## Cu2InAlO4 (space group P2/m), at 1.5 GPa
mBJ results
computed bandgap energy: 1.35 eV